Simulation summary

With rVV10, we obtain for SmYO2Br2 in Imma a longest Sm–neighbour distance in the first coordination sphere of 2.322 Å.